compound  space group  system  functional  result  measured
tetragonal CaTiO$_3$  -  ε = -3% along [110], all other strain components zero  rigid-ion Morse (force field)  energy relative to the unstrained structure 9.862 meV/atom; axial stress under uniaxial loading (tensile positive) -9.785 GPa  -
6H-SiC  P63mc  -  PET-OMat-S+D3(BJ) (machine-learned potential)  E$_f$ -0.3 eV per atom  formation enthalpy -65.2 kJ/mol (6H, 298 K)
orthorhombic C2 Co1 V1  Pnma, No. 62  -  PBE  net magnetization 0.0 μB per atom  -
Co2AgCu  P-6m2  on the lattice of Co2AgAl  WC  net magnetization 0.8 μB per atom  -